First-principles data

compound & space group & case & method & volume per atom [Å³/atom] \\
\hline
Ag2Cu3Al2 & C2/m & -2% uniaxial strain along [001] & GGA-PBEsol & 13.7 \\
GaFrO$_2$ & I-42d, No. 122 & - & GGA-PBEsol & 18.1 \\